According to revPBE+D3(BJ), orthorhombic SnGeO4 (F222) has an alloy formation enthalpy from the I41/amd parent compounds SnO2 and GeO2 of 48.90 meV per atom.